Y₂Ru₃Ga in P6₃/mmc by r²SCAN -> ratio of absorption cross-section to particle volume for a small sphere suspended in water at wavelengths of 400 to 700 nm 13 μm²/μm³, ratio of absorption cross-section to particle volume for a small sphere suspended in water at wavelengths of 700 to 1350 nm 4.0 μm²/μm³
TiMoGe₄ in Cmmm by r²SCAN -> L* value 78, CIE a* 1, b* 1, chroma (C*_ab) 1
Ca₂RhIr₃Sb₄ in P4̄m2, Sb-121 Moessbauer spectrometry by r²SCAN -> average Mössbauer isomer shift (IS) referenced to InSb 2.23 mm/s
Ta₁₀Nb₃ in P1̄ by r²SCAN -> DOS at the Fermi level 1.25 per eV per atom
K₂TeO₃ in P3̄ by r²SCAN -> average QTAIM charge of K 0.86 e, average QTAIM charge of Te 2.14 e, average QTAIM charge of O -1.29 e
Na₂YAcSe₄ in P2/m by r²SCAN+rVV10 -> minimum Y–Se interatomic distance 2.89 Å, minimum Na–Se interatomic distance 2.99 Å, minimum Ac–Se interatomic distance 3.06 Å
schafarzikite-type MgSb₂O₄ by r²SCAN shifted to the HSE06 gap -> photon energy at which the direct absorption coefficient reaches 1 μm⁻¹ 3.67 eV, theoretical energy difference ΔE (absorption onset minus band gap) 0.25 eV, photon energy at which the direct absorption coefficient reaches 10 μm⁻¹ 4.43 eV, linear absorption coefficient (direct transitions, 589 nm) 0.00 per μm, theoretical maximum power conversion efficiency of a 0.5 μm thick solar cell from direct absorption 0.7 %
Rb₂CuCl₄ in Cmce by r²SCAN+U+rVV10 -> valence band edge splitting ΔE_v between spin channels 0.59 eV, opposite-spin conduction band edge above the CBM 3.45 eV